Calculated properties

TiN(100) (clean surface), surface Ti atom (bonded to 5 N, and to N of the adsorbate; level with the adsorbate-free surface's top heavy atom; one of 2 alike) beside intact adsorbed benzotriazole, coverage 0.86 per nm² | PBEsol ΔSCF on r2SCAN+rVV10 geometries (remark: its lab check passed, but had no case like this) | Ti 2p3/2 BE shift from the substrate signal 0.08 eV
bare C54-phase TiSi2(001), surface Ti atom (bonded to 7 Si, and to Cl of the adsorbate; 0.1 Å above the adsorbate-free surface's top heavy atom) beside intact adsorbed AlCl3, coverage 0.64 per nm² | r2SCAN ΔSCF on r2SCAN+rVV10 geometries (remark: its lab check passed, but had no case like this; the thin slab distorts; the surface is metastable, as it has a lower form; at best metastable, as a reacted form is lower; a bond of the surface opens) | Ti 2p3/2 BE shift from the substrate signal 0.68 eV | Ti 2p3/2 initial-state shift vs. the substrate line 1.06 eV | final-state (screening) contribution to the Ti 2p3/2 binding energy shift from the substrate line -0.38 eV